Ni2Ag3F7 (I4/mmm) was studied in r2SCAN+U, where its valence-band separation E_v1 − E_v2 within the VBM spin channel equals 0.00 eV.
IrLiCs3O4 (C2/c) was studied in r²SCAN, where its valence-band separation E_v1 − E_v2 within the VBM spin channel equals 0.38 eV.
Within r2SCAN+rVV10, SnNpCs2Te4 (P2/m) is found to have a valence-band separation E_v1 − E_v2 within the VBM spin channel of 0.20 eV.
C12H10CuN6O3 (P-1) was studied in r2SCAN+rVV10, where its valence-band separation E_v1 − E_v2 within the VBM spin channel equals 0.31 eV.
Cm2O2(SO4) (C2/c) was studied in r²SCAN, where its valence-band separation E_v1 − E_v2 within the VBM spin channel equals 0.13 eV.
NbMnO4 (C2/m) was studied in r2SCAN+U, where its valence-band separation E_v1 − E_v2 within the VBM spin channel equals 0.18 eV.
Within r2SCAN+U, NiMgGe2O6 (C2/c) is found to have a valence-band separation E_v1 − E_v2 within the VBM spin channel of 0.06 eV.
Within r2SCAN+rVV10, PmCeCs2S4 (P2/m) is found to have a valence-band separation E_v1 − E_v2 within the VBM spin channel of 1.93 eV and an energy offset to the valence-band maximum of the other spin channel of 1.99 eV.
Within r2SCAN+U, CoZnAs2O7 (P2_1/c) is found to have a valence-band separation E_v1 − E_v2 within the VBM spin channel of 0.00 eV.
Li2PaBr6 (P-31c) was studied in r2SCAN+rVV10, where its valence-band separation E_v1 − E_v2 within the VBM spin channel equals 0.00 eV and its energy offset to the valence-band maximum of the other spin channel equals 2.38 eV.
perovskite potassium vanadium trifluoride was studied in r2SCAN+U, where its valence-band separation E_v1 − E_v2 within the VBM spin channel equals 0.00 eV.
Within r2SCAN+U, CoCd2Na3O6 (C2/m) is found to have a valence-band separation E_v1 − E_v2 within the VBM spin channel of 0.00 eV.